Computed values

A neutral C-on-Si antisite (site 2 of 2) in trigonal WSiC2 [P3m1, trigonal] (supercell of 32 atoms) was studied in GGA-PBEsol, where its mean outward shift of the defect site's first shell of neighbours equals -0.220 Å and its largest shift of a host atom equals 0.225 Å. Within GGA-PBEsol, a neutral Ge vacancy in tetragonal WGeSi [I4mm, tetragonal] (supercell of 27 atoms) is found to have a mean outward shift of the defect site's first shell of neighbours of -0.036 Å and a largest shift of a host atom of 0.221 Å. A neutral Cd vacancy (site 4 of 6) in trigonal Cd3Se2Te [P3m1, trigonal] (supercell of 36 atoms) was studied in GGA-PBEsol, where its mean outward shift of the defect site's first shell of neighbours equals -0.190 Å and its largest shift of a host atom equals 0.408 Å. A neutral Cu-on-Pt antisite in cubic PtCu3 [Pm-3m, cubic] (supercell of 32 atoms) was studied in GGA-PBEsol, where its mean outward shift of the defect site's first shell of neighbours equals -0.031 Å and its largest shift of a host atom equals 0.031 Å. A neutral Ni vacancy (site 1 of 2) in tetragonal RuNi2AgAl4 [P4/mmm, tetragonal] (supercell of 32 atoms) was studied in DFT-LDA, where its mean outward shift of the defect site's first shell of neighbours equals -0.010 Å and its largest shift of a host atom equals 0.085 Å. A neutral C vacancy (site 1 of 3) in trigonal Hf5NbC6 [P-3m1, trigonal] (supercell of 48 atoms) was studied in r²SCAN, where its mean outward shift of the defect site's first shell of neighbours equals 0.073 Å and its largest shift of a host atom equals 0.079 Å. A neutral Cd-on-Se antisite (site 4 of 4) in trigonal ordered Cd0.75Zn0.25Se [P3m1, trigonal] (supercell of 32 atoms) was studied in GGA-PBE, where its mean outward shift of the defect site's first shell of neighbours equals 0.153 Å and its largest shift of a host atom equals 0.518 Å. Within GGA-PBE, a neutral Sn vacancy (site 1 of 2) in Ba2SrSn3O9 [P-3m1] (30-atom cell) is found to have a mean outward shift of the defect site's first shell of neighbours of 0.117 Å and a largest shift of a host atom of 0.231 Å. A neutral Hf vacancy (site 2 of 2) in tetragonal Hf2GeSiO8 [I-4, tetragonal] (supercell of 24 atoms) was studied in GGA-PBEsol, where its mean outward shift of the defect site's first shell of neighbours equals 0.143 Å and its largest shift of a host atom equals 0.280 Å. Within GGA-PBE, a neutral Sb vacancy in pyrargyrite (Ag3SbS3) [R3c] (28-atom cell) is found to have a mean outward shift of the defect site's first shell of neighbours of -0.038 Å and a largest shift of a host atom of 0.430 Å. A neutral Ga vacancy (site 2 of 3) in trigonal Ga3Al3PSb5 [P3m1, trigonal] (supercell of 36 atoms) was studied in DFT-LDA, where its mean outward shift of the defect site's first shell of neighbours equals -0.405 Å and its largest shift of a host atom equals 0.411 Å. Within PBE+D3(BJ), a neutral Se-on-W antisite (next to 3 S and 3 Se) in trigonal W2Mo2S3Se5 [P3m1, trigonal] (supercell of 36 atoms) is found to have a mean outward shift of the defect site's first shell of neighbours of 0.127 Å and a largest shift of a host atom of 0.196 Å. Within r²SCAN, a neutral Sb vacancy in rhombohedral GST-124 [R-3m, rhombohedral] (supercell of 28 atoms) is found to have a mean outward shift of the defect site's first shell of neighbours of -0.151 Å and a largest shift of a host atom of 0.270 Å. Within GGA-PBEsol, a neutral Co vacancy in 2H-silver cobaltite (supercell of 32 atoms) is found to have a mean outward shift of the defect site's first shell of neighbours of 0.126 Å and a largest shift of a host atom of 0.137 Å. A neutral Nb-on-Mo antisite in trigonal TiNb2MoN4 [P-3m1, trigonal] (supercell of 32 atoms) was studied in GGA-PBEsol, where its mean outward shift of the defect site's first shell of neighbours equals 0.014 Å and its largest shift of a host atom equals 0.015 Å. A neutral Hf vacancy (6-fold site) in Hf3N4 [Fd-3m] (28-atom cell) was studied in GGA-PBEsol, where its mean outward shift of the defect site's first shell of neighbours equals 0.211 Å and its largest shift of a host atom equals 0.236 Å. Within GGA-PBEsol, a neutral Sb-on-In antisite in InGaAlSb3 [Imm2] (under +2% of biaxial strain in the (100) plane ({100} on the underlying tetragonal axes), 30-atom cell) is found to have a mean outward shift of the defect site's first shell of neighbours of 0.129 Å and a largest shift of a host atom of 0.148 Å. A neutral Au vacancy in Cu5AuSn2 [Amm2] (32-atom cell) was studied in r²SCAN, where its mean outward shift of the defect site's first shell of neighbours equals -0.090 Å and its largest shift of a host atom equals 0.237 Å. A neutral Ir vacancy in WRuIr2O8 [Cmmm] (24-atom cell) was studied in GGA-PBE, where its mean outward shift of the defect site's first shell of neighbours equals 0.173 Å and its largest shift of a host atom equals 0.244 Å. A neutral N vacancy in hexagonal Nb3CN2 [P-6m2, hexagonal] (supercell of 24 atoms) was studied in GGA-PBEsol, where its mean outward shift of the defect site's first shell of neighbours equals 0.023 Å and its largest shift of a host atom equals 0.024 Å. Within GGA-PBE, a neutral O vacancy (site 4 of 6) in trigonal MgZn5O6 [P3m1, trigonal] (supercell of 36 atoms) is found to have a mean outward shift of the defect site's first shell of neighbours of -0.186 Å and a largest shift of a host atom of 0.261 Å. Within GGA-PBEsol, a neutral Al-on-In antisite in InAl3O6 [R3] (40-atom cell) is found to have a mean outward shift of the defect site's first shell of neighbours of -0.158 Å and a largest shift of a host atom of 0.221 Å. Within GGA-PBEsol, a neutral Ca vacancy in rhombohedral Ca2Pd3Ge [R-3m, rhombohedral] (supercell of 24 atoms) is found to have a mean outward shift of the defect site's first shell of neighbours of -0.054 Å and a largest shift of a host atom of 0.628 Å. Within GGA-PBEsol, a neutral Ge vacancy (site 4 of 5) in rhombohedral ordered Sn0.1Si0.4Ge0.5 [R3m, rhombohedral] (supercell of 30 atoms) is found to have a mean outward shift of the defect site's first shell of neighbours of -0.610 Å and a largest shift of a host atom of 2.072 Å.